DFT (PBEsol) gives a (100) film of TiZr (about 8 Å thick ({11-20} on the underlying hexagonal axes), with Nb for the outermost Ti) a workfunction of 3.53 eV. DFT-LDA predicts that a nanosheet of NbWS4 (space group Cm, No. 8) (1L) has a workfunction of 6.17 eV. r2SCAN meta-GGA predicts that an Au9HgSn2(1 0 0) slab (space group C2, No. 5) (8.8-Å-thick slab) has a workfunction of 4.56 eV. DFT (PBEsol) predicts that a (10-10)-oriented film of zirconium nitride (ZrN) (around 8 angstroms thick, outermost nitrogen swapped out for phosphorus) has a workfunction of 4.88 eV. DFT (PBE) gives a TaSiC2(11-20) slab (space group P3m1, No. 156) (6.4-Å-thick slab) a workfunction of 4.12 eV. DFT-LDA gives a nanosheet of MoReS2Se2 (space group P21/m, No. 11) (2-layer slab) a workfunction of 4.51 eV. DFT (PBE) gives a beta-molybdenum disilicide(11-20) slab (3.8-Å-thick slab) a workfunction of 4.46 eV. In the lab, MoSi2 (I4/mmm) shows a work function of 4.73 eV. DFT-LDA predicts that a rock-salt zirconium carbide(0 0 1) slab (11.7-Å-thick slab) has a workfunction of 4.54 eV. As measured, ZrC (Fm-3m) has a work function of 3.8 eV. optB88-vdW gives a nanosheet of ZrTiSe2Te2 (space group Pm, No. 6) (1L) (remark: doubtful) a workfunction of 5.04 eV. DFT-LDA gives a sheet of GeSb2Se4 (space group R3m) (2 layers) (remark: doubtful) a workfunction of 5.74 eV. DFT (PBEsol) gives a ZrNi4As2(0 0 1) slab (space group P42/mnm, No. 136) (3.7-Å-thick slab) a workfunction of 4.63 eV. DFT (PBEsol) predicts that an AuAsTe2(11-20) slab (space group P3m1, No. 156) (9.4-Å-thick slab) has a workfunction of 4.53 eV. r²SCAN+rVV10 predicts that a sheet of Cu2SeTe (space group Pmm2) (1 layer) (remark: doubtful) has a workfunction of 5.32 eV. r²SCAN+SOC predicts that the (11-20) surface of ZrSiC2 (space group P3m1) (8.3 Å film) has a workfunction of 3.98 eV. DFT (PBEsol) predicts that a 4H-silver(0001) slab (11.7-Å-thick slab) (remark: doubtful: the k-mesh, or the interpolation on it, may be too coarse) has a workfunction of 4.56 eV. Experiment gives Ag (Fm-3m) a work function of 4.52 eV. DFT (PBE) gives the (110) surface of HfTiGe2Si2 (space group F222) (6.5 Å film) a workfunction of 4.59 eV.